crystal; symmetry; case; method; remark; result; observed
Ca2Rh3Ni; R-3m; -; PET-OMat-S (machine-learned potential); without LO-TO splitting; ω_max(Γ) 252 cm⁻¹; -
orthorhombic In₃AlP₂As₂; Amm2; -; PBEsol; -; V/N 25.4 A^3/atom; -
monoclinic SiO₂; C2; -2.4% (010) biaxial strain, out-of-plane dimension fixed; evGW0@r2SCAN; -; calculated band gap 9.31 eV; unstrained SiO2 (amorphous): band gap 8.8 eV (photoconductivity threshold taken as the gap)
orthorhombic NbAl₅; Amm2; -; PBEsol; -; "near-Fermi-level density of states (DOS, window half-width ≈ 0.2 eV) 0.389 states/eV per atom; G_VRH 36.39 GPa; modulus of elasticity (Hill average) 98.14 GPa; Drude ħω_p (rms average over x, y and z) 5.118 eV; mean ρ0 × λ over crystal directions 13.81 10⁻¹⁶ Ω m²; Poisson's ratio from the Hill-averaged bulk and shear moduli 0.349"; -
monoclinic NaSr₂LaSe₄; P2/m; (001) plane strained biaxially by -1.5%; PET-OMAD-S (machine-learned potential); -; V/N 28.4 A^3/atom; -
tetragonal Ta₂WTi₂; I4mm; -; PET-OMat-S (machine-learned potential); -; V/N 17.3 A^3/atom; -
rhombohedral Te₂As₂Se; R3̄m; -; LDA; -; me* 0.08 m_0; -
hexagonal LaCd₅; P6/mmm; -; LDA; -; V/N 22.3 A^3/atom; -
Sc2MnRu3Si4; C222; -; PBEsol; doubtful: it relaxed to a cell whose proportions differ from the given one's by over 8%; total magnetic moment per atom 0.21 μB per atom; -
triclinic Li₂CaMgBr₄Cl₂; P1; -; r2SCAN+D3(BJ); -; "ε∞ (isotropic average) 3.040; direction-averaged n(0) 1.744"; -
LuScSi2O7; C2; -; HSE06; -; calculated band gap 6.71 eV; -
rhombohedral Al₄P₂AsSb; R3m; -; PBEsol; -; V/N 23.1 A^3/atom; -
tetragonal Cu₂CdSnTe₄; I4̄2m; +1.6% axial strain along [001] at fixed cross-section; revPBE0; -; "calculated direct gap Eg,dir 1.326 eV; strain energy Es 1.450 meV per atom; uniaxial stress (tension positive) 0.930 GPa"; -
tetragonal SrCdZnSi₂; I4̄m2; -; LDA; -; near-Fermi-level density of states (DOS, window half-width ≈ 0.2 eV) 0.209 states/eV per atom; -
cubic Hf₃Bi; Pm3̄n; -; SCAN+rVV10; -; ΔHf -0.13 eV/atom; -
hexagonal MgPbS₂; P6₃mc; -; r2SCAN+rVV10; -; V/N 25.4 A^3/atom; -
tetragonal Ca₂GeSiN₄; I4̄; -; MACE-MPA-0+D3(BJ) (machine-learned potential); -; "G_VRH 62.43 GPa; modulus of elasticity (Hill average) 161.9 GPa; elastic stiffness coefficient c11 317.8 GPa; elastic stiffness coefficient c12 66.30 GPa; elastic stiffness coefficient c13 99.93 GPa; elastic stiffness coefficient c33 127.3 GPa"; -
tetragonal ZrPt₂Cu; I4/mmm; -; LDA (VWN); -; "near-Fermi-level density of states (DOS, window half-width ≈ 0.2 eV) 0.392 states/eV per atom; mean Fermi speed 5.432 10⁵ m/s"; -
zinc-blende BP; F-43m; -2% biaxial strain in the (110) plane; GFN1-xTB (tight binding); -; "strain energy Es 12.28 meV per atom; mean in-plane normal stress in the tension-positive convention -8.474 GPa"; -
monoclinic Zr₃TiP₂Se₄; Pm; -; rev-vdW-DF2; -; V/N 21.6 A^3/atom; -
orthorhombic Cs₂Rb₃AgO₂Te; Pmm2; -; r2SCAN; -; mean bond length at the Rb site for 2-fold coordination 2.883 angstrom; -
Sc2Si4O11; P-1; on the lattice of Al2Si4O11; rVV10; without LO-TO splitting; ω_max(Γ) 1066 cm⁻¹; -
rhombohedral NaIrS₂; R3̄m; -; PBEsol; -; direction-averaged hole mass mh (harmonic mean) 0.921 m_0; -
AlSn3C3N; Pm; -; HSE06; -; V/N 14.6 A^3/atom; -